Calculated properties

SnGe2O6 (C2) (biaxially strained by -1% in the (010) plane) was studied in TPSS, where its electron effective mass m* equals 0.41 m_0.

ordered Sn0.25Ge0.75Te0.25Se0.75 (Pm) (biaxially strained by +2.4% in the (001) plane) was studied in rVV10, where its electron effective mass m* equals 0.26 m_0.